{"formula": "BaCuBiS3", "sg": "P21/m", "case": "+0.75% uniaxial strain along [010]", "xc": "r2SCAN", "lattice constant a [Å]": 8.680, "lattice constant b [Å]": 4.086, "c-axis length [Å]": 8.868, "density [g cm⁻³]": 5.516, "mean nearest-neighbour distance [Å]": 2.647, "shortest center-to-vertex distance in the S coordination polyhedron [Å]": 2.360}